compound; functional; remark; magnitude of the dipole moment [D]
gaseous RuO3(OH)F; ωB97X-D3(BJ); a species has a lower, rearranged form; 0.81